Computed values

Compound; Space group; Method; net magnetization [Bohr magnetons per atom]
CsFe3O4; I41/amd; r2SCAN+U; 0.00
perovskite gadolinium chromite; -; r²SCAN; 0.00
orthorhombic tungsten semicarbide; -; r²SCAN; 0.00
H₂K₂P; Imm2, #44; r²SCAN; 0.00
cristobalite-like boron phosphate; -; PBE0; 0.00
AuBr₇Te; P1, #1; rev-vdW-DF2; 0.00
CsF; F-43m; PBE; 0.00
B₄LiTi; P6/mmm, #191; r²SCAN; 0.00
CoTa₃; Pm3̄n, #223; PBE; 0.00
Nb2RuB6; P6/mmm; r²SCAN; 0.00
BiO₂TlXe; Cmcm, #63; r2SCAN+rVV10; 0.00
Ba2NiCrO6; Fm-3m; r2SCAN+U; 0.00